First-principles data

With PBEsol, we obtain for MnCoPt4Al2 (space group No. 166) a net magnetic moment μ of 0.73 μB/atom.
With PBE+rVV10L, we obtain for a nanosheet of ZrTiS2Se2 an electron work function of 5.46 eV.
Calculations on Sc2YN3 (space group No. 164) with SevenNet-l3i5 (machine-learned potential) yield a mean atomic volume of 12.6 Å³ per atom.
Calculations on spinel MgGa2O4 (space group Fd-3m) (-3% biaxial strain in the (001) plane, other dimensions held) with mBJ yield an electron band mass of 0.40 m_0.